Computed values

SCAN run on Pb2MnGa2O6 (R-3m), at 5 GPa finished: theoretical VBM–CBM gap = 0.0 eV
HSE06 run on Li2HAsS4 (P1) finished: average volume per atom = 20 Å³ per atom